TiVGe (P4/nmm), (001) surface, 7.0 Å film / PBEsol / surface energy 2.1 J m⁻²
Y2PdGe (No. 11), (110) slab, 10.0 Å thick film / PET-MAD-S 1.6 (machine-learned potential) / surface energy 1.5 J m⁻²